{"formula": "YSc2GaO", "sg": "P4/mmm", "xc": "r2SCAN meta-GGA", "computed bandgap [eV]": 0.0}
{"formula": "In₂CdTeSSe₂", "sg": "P1", "xc": "r2SCAN meta-GGA", "heat of formation [eV atom⁻¹]": -0.7}
{"formula": "TiPt2Ni", "sg": "I4/mmm", "xc": "r2SCAN meta-GGA", "computed bandgap [eV]": 0.0}
{"formula": "Ir₃Ti₂Sr", "sg": "P4/mmm", "xc": "HSE06 hybrid DFT", "atomic volume [Å3/atom]": 17}
{"formula": "ZnLuPO", "sg": "R3̄m", "xc": "DFT (PBEsol)", "remark": "doubtful", "static k value": 19}
{"formula": "NaGeO₆I", "sg": "P312", "case": "(0001) plane strained biaxially by -2%", "xc": "r2SCAN+D3(BJ)", "computed min. direct gap [eV]": 4.040}
{"formula": "ordered Mg₀.₂₅Cd₀.₇₅S₀.₂₅Se₀.₇₅", "sg": "R3m", "case": "(0001) plane strained biaxially by +1%", "xc": "PET-OMat-S (machine-learned potential)", "E_strain [meV per atom]": 1.487, "mean in-plane stress σ_∥ (positive = tensile) [GPa]": 0.824}
{"formula": "In2GeS", "sg": "I-42d", "xc": "HSE06 hybrid DFT", "computed min. direct gap [eV]": 0.577}